1. clean Si(001)-(2×1) under −1.5% biaxial strain, reaction In (adatom) + Si (top layer) → In (top layer) + Si (adatom) (an adatom's exchange into the top layer), 2.29 nm² surface cell: transition-state theory on r2SCAN+rVV10 (remark: not checked against measurements) log10 of the rate constant of crossing the barrier in s⁻¹ (400 °C) -0.6, log10 of the rate constant of crossing the barrier in s⁻¹ (600 °C) 2.4, log10 of the rate constant of crossing the barrier in s⁻¹ (800 °C) 4.3, log10 of the rate constant of crossing the barrier in s⁻¹ (1000 °C) 5.6
2. hydroxylated α-cristobalite SiO₂(101) (single silanols, 4.9 OH/nm²), reaction O-H* + Si2Cl6 → O-SiCl3* + SiHCl3 (first ligand exchange; SiCl3 = trichlorosilyl), 1.63 nm² supercell: transition-state theory on HSE06-D3(BJ)//r2SCAN+rVV10 with a ωB97M-V cluster correction (remark: r2SCAN+rVV10 missed its lab check on barriers; a higher saddle may lie on the way) log10 of the rate constant of crossing the barrier in s⁻¹ (from the adsorbed state, 300 °C) -0.4, log10 of the rate constant of crossing the barrier in s⁻¹ (from the adsorbed state, 400 °C) 1.4
3. H-covered Si(110) surface, apart from the reacting sites, reaction SiH3* + H* → SiH2* + H2(g) (elimination from an adsorbed fragment; the group's H leaves with the other site's H) at two bonded surface atoms (Ge-SiH3 and Ge-H), 1.25 nm² surface cell: transition-state theory on HSE06-D3(BJ)//r2SCAN+rVV10 (remark: not checked against measurements; may be too high, as the path was followed without spin) log10 of the rate constant of crossing the barrier in s⁻¹ (400 °C) -3.8, log10 of the rate constant of crossing the barrier in s⁻¹ (600 °C) 0.0, log10 of the rate constant of crossing the barrier in s⁻¹ (800 °C) 2.5, log10 of the rate constant of crossing the barrier in s⁻¹ (1000 °C) 4.1
4. AlN (10-10) surface, NH₂:Al = 1:1 and H:N = 1:1 in the top layer, NH₂ on Al and H on N, reaction N-H* + N-AlEt2* → (N)2AlEt* + C2H6 (later ligand exchange; following N-H* + AlEt3 → N-AlEt2* + C2H6; the grafted Al is bonded to one N and one NH2 of the surface), 0.93 nm² surface cell: transition-state theory on ωB97M-V//r2SCAN+rVV10 (remark: r2SCAN+rVV10 missed its lab check on barriers; a higher saddle may lie on the way; a lower path may exist) log10 of the rate constant of crossing the barrier in s⁻¹ (100 °C) -6.6, log10 of the rate constant of crossing the barrier in s⁻¹ (200 °C) -2.5, log10 of the rate constant of crossing the barrier in s⁻¹ (300 °C) 0.2, log10 of the rate constant of crossing the barrier in s⁻¹ (400 °C) 2.0
5. hydroxylated α-Al₂O₃ substrate, (0001) face, bridging OH site density 15.3 nm⁻², reaction O-AlMe(OiPr)* + O3 → O-Al(OiPr)(OOOMe)* (oxidant's insertion; following O-H* + AlMe2(OiPr) → O-AlMe(OiPr)* + CH4; the grafted Al is bonded to one O and one OH of the surface), 1.37 nm² surface cell: transition-state theory on ωB97M-V//r2SCAN+rVV10 (remark: not checked against measurements; a barrierless path may exist; a higher saddle may lie on the way; a lower path may exist; one determinant describes ozone poorly; the saddle covers only a later part of the step; the saddle may be that of another motion) log10 of the rate constant of crossing the barrier in s⁻¹ (from the start of the path, 100 °C) 10.3, log10 of the rate constant of crossing the barrier in s⁻¹ (from the start of the path, 200 °C) 10.7, log10 of the rate constant of crossing the barrier in s⁻¹ (from the start of the path, 300 °C) 11.0, log10 of the rate constant of crossing the barrier in s⁻¹ (from the start of the path, 400 °C) 11.1
6. mono-H-terminated Si(100)-(2×1) (one H bonded to each dimer atom), etch step (*Si)2SiF2 + HF(g) + HF(g) → (*Si)SiF3 + *SiH + HF(g) (HF breaking the Si-Si back bond, with a second HF as the proton's relay; once the site has reacted with 1 HF), 1.18 nm² surface cell: transition-state theory on ωB97M-V//r2SCAN+rVV10 (remark: r2SCAN+rVV10 missed its lab check on barriers; other bonds change too) log10 of the rate constant of crossing the barrier in s⁻¹ (from the adsorbed state, 25 °C) -17.7, log10 of the rate constant of crossing the barrier in s⁻¹ (from the adsorbed state, 250 °C) -5.4, log10 of the rate constant of crossing the barrier in s⁻¹ (from the adsorbed state, 600 °C) 1.1
7. H-covered, 2×2-reconstructed InP(001) surface, reaction Ga(C2H5)3(g) + H* → Ga(C2H5)2* + C2H6(g) (exchange with a surface group; the molecule's C atom bonds to the surface group's H atom, and the rest of the molecule stays on the surface) at a surface P atom, 1.39 nm² periodic cell with one H atom on every dimer: transition-state theory on rev-vdW-DF2//r2SCAN+rVV10 (remark: not checked against measurements) log10 of the rate constant of crossing the barrier in s⁻¹ (from the adsorbed state, 400 °C) 6.5, log10 of the rate constant of crossing the barrier in s⁻¹ (from the adsorbed state, 550 °C) 7.6, log10 of the rate constant of crossing the barrier in s⁻¹ (from the adsorbed state, 700 °C) 8.4
8. 4H-SiC(0001):H (1 H per top Si), etch step (*C)3SiH + HF(g) + H2O(g) → (*C)3SiF + H2(g) + H2O(g) (HF replacing H, with H2O as the proton's relay), 0.98 nm² surface cell: transition-state theory on HSE06-D3(BJ)//r2SCAN+rVV10 with a CCSD(T) cluster correction (remark: r2SCAN+rVV10 missed its lab check on barriers; on the hexagonally stacked one of this polytype's two terraces) log10 of the rate constant of crossing the barrier in s⁻¹ (from the adsorbed state, 25 °C) -17.3, log10 of the rate constant of crossing the barrier in s⁻¹ (from the adsorbed state, 250 °C) -5.6, log10 of the rate constant of crossing the barrier in s⁻¹ (from the adsorbed state, 600 °C) 0.5
9. zinc-blende ZnS(110), with one H2S for each top Zn, a third of them split into SH and H, reaction S-H* + HfCl4 → S-HfCl3* + HCl (first ligand exchange), 1.22 nm² surface cell: transition-state theory on HSE06-D3(BJ)//r2SCAN+rVV10 (remark: r2SCAN+rVV10 missed its lab check on barriers; the products lie above the transition state) log10 of the rate constant of crossing the barrier in s⁻¹ (from the adsorbed state, 100 °C) 3.3, log10 of the rate constant of crossing the barrier in s⁻¹ (from the adsorbed state, 200 °C) 5.4, log10 of the rate constant of crossing the barrier in s⁻¹ (from the adsorbed state, 300 °C) 6.7, log10 of the rate constant of crossing the barrier in s⁻¹ (from the adsorbed state, 400 °C) 7.6
10. Ge(001) 2×1 surface without co-adsorbates, reaction CH3* + H* → CH4(g) (recombinative desorption) at the two atoms of one dimer (Ge-CH3 and Ge-H), 2.56 nm² surface cell: transition-state theory on RPBE//r2SCAN+rVV10 (remark: r2SCAN+rVV10 missed its lab check on barriers) log10 of the rate constant of crossing the barrier in s⁻¹ (300 °C) -6.1, log10 of the rate constant of crossing the barrier in s⁻¹ (400 °C) -3.2, log10 of the rate constant of crossing the barrier in s⁻¹ (500 °C) -1.0
11. clean InN(11-20), reaction Zn (adatom) + In (top layer) → Zn (top layer) + In (adatom) (an adatom's exchange into the top layer), 1.40 nm² cell: transition-state theory on RPBE//r2SCAN+rVV10 (remark: not checked against measurements) log10 of the rate constant of crossing the barrier in s⁻¹ (400 °C) 3.5, log10 of the rate constant of crossing the barrier in s⁻¹ (550 °C) 5.2, log10 of the rate constant of crossing the barrier in s⁻¹ (700 °C) 6.4
12. clean GaN (10-10), reaction Si (adatom) + Ga (top layer) → Si (top layer) + Ga (adatom) (an adatom's exchange into the top layer), 1.32 nm² surface cell: transition-state theory on r2SCAN+rVV10 (remark: not checked against measurements) log10 of the rate constant of crossing the barrier in s⁻¹ (700 °C) 7.4, log10 of the rate constant of crossing the barrier in s⁻¹ (900 °C) 8.1, log10 of the rate constant of crossing the barrier in s⁻¹ (1100 °C) 8.6
13. H-terminated GaN(0001)-(2×2) with N adatoms, reaction GaCl3(g) + H* → GaCl2* + HCl(g) (exchange with a surface group; the molecule's Cl atom bonds to the surface group's H atom, and the rest of the molecule stays on the surface) at a surface N adatom, 1.05 nm² surface cell: transition-state theory on ωB97M-V//r2SCAN+rVV10 (remark: not checked against measurements; the products lie above the transition state; the saddle may be that of another motion) log10 of the rate constant of crossing the barrier in s⁻¹ (from the adsorbed state, 700 °C) -3.0, log10 of the rate constant of crossing the barrier in s⁻¹ (from the adsorbed state, 900 °C) -0.1, log10 of the rate constant of crossing the barrier in s⁻¹ (from the adsorbed state, 1100 °C) 2.0
14. clean Ge(001)-2×1, reaction Sn (adatom) + Ge (top layer) → Sn (top layer) + Ge (adatom) (an adatom's exchange into the top layer), 2.56 nm² cell: transition-state theory on RPBE//r2SCAN+rVV10 (remark: not checked against measurements; its electronic state is in doubt) log10 of the rate constant of crossing the barrier in s⁻¹ (300 °C) 7.0, log10 of the rate constant of crossing the barrier in s⁻¹ (400 °C) 7.9, log10 of the rate constant of crossing the barrier in s⁻¹ (500 °C) 8.5
15. Mo(110) with 3.6 F per nm² on its terrace, etch step *MoF3 + *F → MoF4(g) (the Mo is an adatom, and takes F from the terrace), 1.12 nm² cell: transition-state theory on rev-vdW-DF2//r2SCAN+rVV10 (remark: not checked against measurements; a structure isn't fully relaxed; the products lie above the transition state) log10 of the rate constant of crossing the barrier in s⁻¹ (25 °C) 6.3, log10 of the rate constant of crossing the barrier in s⁻¹ (250 °C) 9.1, log10 of the rate constant of crossing the barrier in s⁻¹ (600 °C) 10.6
16. otherwise H-covered GaN(0001), with one Sc atom in the nearest like top site that isn't bonded to the site, reaction NH2* + H* → NH3(g) (recombinative desorption) at two neighbouring top atoms (Ga-NH2 and Ga-H), H on three top atoms in four, 1.05 nm² cell: transition-state theory on RPBE//r2SCAN+rVV10 (remark: r2SCAN+rVV10 missed its lab check on barriers; the products lie above the transition state; the surface rearranged as it relaxed) log10 of the rate constant of crossing the barrier in s⁻¹ (700 °C) 3.1, log10 of the rate constant of crossing the barrier in s⁻¹ (900 °C) 4.9, log10 of the rate constant of crossing the barrier in s⁻¹ (1100 °C) 6.2
17. In₀.₂₅Ga₀.₇₅N(000-1) with adsorbed H, reaction Mg(C5H5)2(g) + H* → MgC5H5* + C5H6(g) (exchange with a surface group; the molecule's C atom bonds to the surface group's H atom, and the rest of the molecule stays on the surface) at a surface N atom, fractional H surface coverage 0.75, slab supercell with 1.11 nm² surface area per side: transition-state theory on rev-vdW-DF2//r2SCAN+rVV10 (remark: not checked against measurements; a higher saddle may lie on the way; a lower path may exist; one random arrangement of the alloy) log10 of the rate constant of crossing the barrier in s⁻¹ (from the adsorbed state, 700 °C) 2.1, log10 of the rate constant of crossing the barrier in s⁻¹ (from the adsorbed state, 900 °C) 4.0, log10 of the rate constant of crossing the barrier in s⁻¹ (from the adsorbed state, 1100 °C) 5.4
18. hydroxylated β-Ga2O3(010), with 5.8 terminal OH and 5.8 bridging OH per nm², etch step *Ga + *OH + HF(g) → *Ga-F + H2O(g) (HF turning OH into H2O), 1.37 nm² surface cell: transition-state theory on rev-vdW-DF2//r2SCAN+rVV10 (remark: not checked against measurements; the products lie above the transition state) log10 of the rate constant of crossing the barrier in s⁻¹ (from the adsorbed state, 25 °C) 8.7, log10 of the rate constant of crossing the barrier in s⁻¹ (from the adsorbed state, 250 °C) 10.5, log10 of the rate constant of crossing the barrier in s⁻¹ (from the adsorbed state, 600 °C) 11.5
19. m-HfO₂(-111) surface with mixed hydroxylation, 2.3 bridging and 2.3 terminal OH per nm², reaction O-H* + Hf(MeCp)2Me(OMe) → O-Hf(MeCp)Me(OMe)* + MeCpH (first ligand exchange), 1.31 nm² surface cell: transition-state theory on rev-vdW-DF2//r2SCAN+rVV10 (remark: r2SCAN+rVV10 missed its lab check on barriers; a higher saddle may lie on the way; crowded by its periodic images) log10 of the rate constant of crossing the barrier in s⁻¹ (from the adsorbed state, 100 °C) -1.4, log10 of the rate constant of crossing the barrier in s⁻¹ (from the adsorbed state, 200 °C) 1.6, log10 of the rate constant of crossing the barrier in s⁻¹ (from the adsorbed state, 300 °C) 3.5, log10 of the rate constant of crossing the barrier in s⁻¹ (from the adsorbed state, 400 °C) 4.9
20. clean GaN (10-10), reaction Zn (adatom) + Ga (top layer) → Zn (top layer) + Ga (adatom) (an adatom's exchange into the top layer), 1.32 nm² surface cell: transition-state theory on ωB97M-V//r2SCAN+rVV10 (remark: not checked against measurements) log10 of the rate constant of crossing the barrier in s⁻¹ (700 °C) 6.6, log10 of the rate constant of crossing the barrier in s⁻¹ (900 °C) 7.7, log10 of the rate constant of crossing the barrier in s⁻¹ (1100 °C) 8.4
21. OH-covered bixbyite In₂O₃(111), bridging OH site density 3.4 per nm², reaction O-H* + InMe3 → O-InMe2* + CH4 (first ligand exchange), 1.78 nm² surface cell: transition-state theory on ωB97M-V//r2SCAN+rVV10 (remark: r2SCAN+rVV10 missed its lab check on barriers) log10 of the rate constant of crossing the barrier in s⁻¹ (from the adsorbed state, 100 °C) 0.4, log10 of the rate constant of crossing the barrier in s⁻¹ (from the adsorbed state, 200 °C) 3.1, log10 of the rate constant of crossing the barrier in s⁻¹ (from the adsorbed state, 300 °C) 4.8, log10 of the rate constant of crossing the barrier in s⁻¹ (from the adsorbed state, 400 °C) 6.0
22. amorphous Si₃N₄ surface bearing 4.3 fluorine atoms and 4.3 NH groups per square nanometer, etch step (*N)3SiF + HF(g) + H2O(g) → (*N)2SiF2 + *NH + H2O(g) (HF breaking the Si-N back bond, with H2O as the proton's relay), Si center, neighbors before reaction F (1.58 Å), N (1.73 Å), N (1.77 Å) and N (1.80 Å), scission of the 1.77 Å bond, 1.16 nm² cell: transition-state theory on RPBE//r2SCAN+rVV10 (remark: r2SCAN+rVV10 missed its lab check on barriers; its edge-sharing tetrahedra may be unusually reactive; one patch of a glass that a learned potential made; one site of one small amorphous model; the surface is metastable, as it has a lower form) log10 of the rate constant of crossing the barrier in s⁻¹ (from the adsorbed state, 25 °C) -10.3, log10 of the rate constant of crossing the barrier in s⁻¹ (from the adsorbed state, 250 °C) -1.0, log10 of the rate constant of crossing the barrier in s⁻¹ (from the adsorbed state, 600 °C) 3.9
23. Rh(111) + 6.0 Cl nm⁻² (terrace), etch step *RhCl2 + *Cl → RhCl3(g) (the Rh is an adatom, and takes Cl from the terrace), 0.99 nm² surface cell: transition-state theory on rev-vdW-DF2//r2SCAN+rVV10 (remark: not checked against measurements; another form of the site takes a further ligand with no barrier; its electronic state is in doubt; r2SCAN+rVV10's magnetism here may be an artefact; the products lie above the transition state) log10 of the rate constant of crossing the barrier in s⁻¹ (25 °C) 9.0, log10 of the rate constant of crossing the barrier in s⁻¹ (250 °C) 10.4, log10 of the rate constant of crossing the barrier in s⁻¹ (600 °C) 11.2
24. clean GaP (110), reaction Si (adatom) + Ga (top layer) → Si (top layer) + Ga (adatom) (an adatom's exchange into the top layer), 1.25 nm² surface cell: transition-state theory on RPBE//r2SCAN+rVV10 (remark: not checked against measurements) log10 of the rate constant of crossing the barrier in s⁻¹ (400 °C) 9.5, log10 of the rate constant of crossing the barrier in s⁻¹ (550 °C) 10.1, log10 of the rate constant of crossing the barrier in s⁻¹ (700 °C) 10.6